With r2SCAN, we obtain for La2IrIn8 [P4/mmm, tetragonal] (under uniaxial strain of +1% in the [110] direction) a computed band gap of 0.00 eV.
Calculations on HgMg7S6Se2 [P3m1, trigonal] with SOGGA11-X yield a computed band gap of 4.28 eV.
With HISS+SOC, we obtain for LaNiAl [C2/m, monoclinic] (applied [010]–[100] shear of +1.12%) a computed band gap of 0.00 eV. As measured, unstrained LaNiAl (phase not stated) has a band gap of 0 eV (a metal, no gap).
With LAK, we obtain for Hf5Si3 [P63/mcm] a computed band gap of 0.00 eV.
With r2SCAN, we obtain for HgSe (mercury selenide) [P42/mnm, tetragonal] a computed band gap of 0.00 eV. As measured, HgSe (F-43m) has a band gap of 0.0 eV (zero-gap material).
With HISS, we obtain for NaLiTa2O6 [R3] (R3 order with 23% unlike pairs) a computed band gap of 4.36 eV.
Calculations on C26H26Cl2N2S3 [P-1] with PBEsol+D3(BJ) yield a computed band gap of 1.02 eV.
With PBEsol, we obtain for UCdO4 [Cmmm] (+0.8% uniaxial strain along [001]) a computed band gap of 1.98 eV.
Calculations on TiZnMg2 [P4/mmm] with HSE06 yield a computed band gap of 0.00 eV.
With HSE06, we obtain for K2NiF4-type barium orthostannate (under uniaxial strain of +2% in the [110] direction) a computed band gap of 4.35 eV.
With LDA (VWN), we obtain for Mg2HfAu2Ga2 [R-3m, rhombohedral] a computed band gap of 0.00 eV.
With HSE06+D3, we obtain for ZrS3 (zirconium trisulfide) [P21/m, monoclinic] a computed band gap of 1.98 eV. Measurements on it find an optical gap of 2.17 eV (monoclinic, single crystal, optical transmission).
Calculations on CAuClSe [Cmcm, orthorhombic] with rVV10 yield a computed band gap of 1.48 eV.
Calculations on HfTi4C5 [R-3m, rhombohedral] with v2-sregTM yield a computed band gap of 0.00 eV.
Calculations on Ti3SbO2 [P-3m1, trigonal] (pressurized to 6 GPa) with HSE06 yield a computed band gap of 0.00 eV.
Calculations on Zn5In2Se8 [I-4m2, tetragonal] with HSE06 yield a computed band gap of 1.91 eV.
Calculations on a nanosheet of CuCl2 (copper(II) chloride) (in-plane uniaxial ε = -1.2%, ⊥ shortest lattice translation) with HSE03 yield a computed band gap of 2.20 eV.
With HSE06+D3(BJ), we obtain for As4SO7 [P-1, triclinic] a computed band gap of 4.14 eV.
Calculations on Be8CoIrAl2 [P-4m2] (at 6 GPa) with HSE06 yield a computed band gap of 0.72 eV.
With vdW-DF-C09, we obtain for IrCu3 [C2/m, monoclinic] (fixed IrNi3 cell) a computed band gap of 0.00 eV.
Calculations on VTe2 [P63mc] (at 1 GPa) with LDA yield a computed band gap of 0.00 eV.
Calculations on SrCd5Se6 [C2/m, monoclinic] with HSE12 yield a computed band gap of 1.64 eV.
With r²SCAN0, we obtain for Sr3Mg2P4 [C2/m, monoclinic] (biaxially strained by +1% in the (100) plane) (remark: doubtful) a computed band gap of 1.37 eV.
With PBEsol+DMFT, we obtain for Pd4S [P-421c] a computed band gap of 0.00 eV.